DFT results

[r²SCAN+rVV10] monoclinic ReWS₂TeSe [Pm, No. 6] (remark: doubtful: it includes the strain energy of another functional's geometry): ΔE_mix vs. Pm WReS₂Se₂ and Pm WReS₂Te₂ = -2.041 meV per atom
[vdW-DF] monoclinic ordered WReS₂Te₁.₅Se₀.₅ [Pm, No. 6] (remark: doubtful: it includes the strain energy of another functional's geometry): ΔE_mix vs. Pm WReS₂Se₂ and Pm WReS₂Te₂ = 0.523 meV per atom